We ran rev-vdW-DF2 on the BHCl/Ir(111) adsorption system and found that its net Bader charge on the adsorbate is 0.06 e, its work function change on adsorption (one adsorbate per 1.03 nm²) is -0.09 eV and its highest harmonic wavenumber of the adsorbate is 2502 cm-1. When the Σ43 (335)[1-10] symmetric tilt grain boundary in diamond-cubic Si is calculated with DFT-r2SCAN (remark: not checked against measurements; may depend on the cell's size), the grain boundary energy is 0.394 J/m² and the excess volume per area is 0.27 Å. When Al,F-codoped polar orthorhombic HfO₂ (Pca2₁) with Al on 6.25% of cation sites and F on 3.12% of anion sites (stress-free, one quasi-random Hf30Al2O62F2 cell) is calculated with DFT-HSE06 (remark: not checked against measurements), the mean optical permittivity is 4.29. When the CH₃C(CH₂)C(CH₃)CH₂O/Ru(101̄5) adsorption system is calculated with rev-vdW-DF2, the shortest bond from adsorbate C to surface Ru is 2.13 Å, the shortest bond from adsorbate O to surface Ru is 1.91 Å, the longest C-C bond length within the adsorbate is 1.53 Å and the C-O bond length within the adsorbate is 1.43 Å. We ran r2SCAN+rVV10 on a surface Si atom (bonded to 3 O, and to O of the adsorbate; 1.9 Å below the adsorbate-free surface's top heavy atom) beside reacted COF2 (turned into CHF2O2 (with OH from the slab, on Si)) on α-cristobalite SiO₂(101) surface with 4.9 single silanol groups per nm² (coverage 0.61 per nm²) (remark: other products may be lower) and found that its shortest bond length Si-O is 1.61 Å, its longest bond length Si-O is 1.62 Å and its bond length Si-O (to the adsorbate) is 1.63 Å. We ran r2SCAN+rVV10 on the reaction O-H* + Hf(MeCp)2Me2 → O-Hf(MeCp)Me2* + MeCpH (Hf(MeCp)2Me2 = dimethylbis(methylcyclopentadienyl)hafnium) at a full inhibitor layer of aniline (bound by aniline + OH* → C6H6N* + H2O; 4.2 per nm²), less one molecule per cell, on amorphous HfO2 with 6.7 OH per nm² (1.19 nm² cell) (remark: a surface atom is drawn up, over an unknown barrier; an unconfirmed saddle; one patch of a glass that a learned potential made) and found that its Bader charge of the reacting O atom at the transition state is -1.27 e, its Bader charge of the reacting H atom at the transition state is 0.40 e, its Bader charge of the reacting Hf atom at the transition state is 2.29 e and its Bader charge of the reacting C atom at the transition state is -0.19 e. When interstitial O in amorphous InGaZnO4 of low density (4.75 g/cm³) (mean over sites, Fermi level at the conduction band minimum, against ½O2) is calculated with HISS (remark: a learned potential made the glass; not checked against measurements, and a related check on crystals missed), the formation energy (charge 0) is 0.79 eV and the formation energy (charge -2) is -2.05 eV. When alpha-NbPd₃ ((110) top surface, current in that plane and perpendicular to [1-11], single crystal with fully diffuse surfaces) is calculated with r2SCAN + a Boltzmann size-effect model (remark: not checked against measurements; its bulk resistivity comes from a calculation that missed its lab check), the thin-film resistivity at 295 K (5 nm thick) is 32.0 μΩ cm, the thin-film resistivity at 295 K (10 nm thick) is 23.2 μΩ cm and the thin-film resistivity at 295 K (20 nm thick) is 18.4 μΩ cm. We ran PBE0-D3(BJ)//ωB97X-D3(BJ) on the gas-phase dissociative ionization e⁻ + Sn(acac)2 → Sn(acac)⁺ + acac + 2 e⁻ (acac: acetylacetonato) (remark: not checked against measurements) and found that its thermochemical threshold energy at 0 K is 9.09 eV. When an isolated pair of neutral Cd and Ba atoms (lowest electronic state found) is calculated with scalar-relativistic r2SCAN, the energy of the next electron configuration found above the lowest (0.35 Å apart) is 0.92 eV, the energy of the next electron configuration found above the lowest (0.4 Å apart) is 0.99 eV, the energy of the next electron configuration found above the lowest (0.5 Å apart) is 0.80 eV, the energy of the next electron configuration found above the lowest (0.6 Å apart) is 0.68 eV, the energy of the next electron configuration found above the lowest (0.7 Å apart) is 0.30 eV and the energy of the next electron configuration found above the lowest (0.8 Å apart) is 0.26 eV. When Al(C₂H₅)₃Cl* → Al(C₂H₅)₂Cl* + C₂H₅* on Al-terminated Al₃Ta(110) is calculated with RPBE//rev-vdW-DF2 (remark: only an estimate, as no saddle converged), the activation barrier from the adsorbed reactant is 0.42 eV. We ran DFT-r2SCAN on an O atom (neighbours Zn at 1.97 Å (which has 4 O), Zn at 1.98 Å (5 O), Zn at 2.07 Å (4 O), In at 2.16 Å (5 O); 2.86 Å from the defect) at an O vacancy (charge +2; the missing O was bonded to 2 In and 2 Zn; nearest metals In at 1.8 Å, Zn at 2.2 Å, Zn at 2.5 Å, In at 2.9 Å and Zn at 3.2 Å) in a-InZnO (In:Zn = 1:5) (remark: such values missed their lab check; a learned potential made the glass) and found that its quadrupole coupling C_Q of ¹⁷O is -3.49 MHz and its field-gradient asymmetry η is 0.33.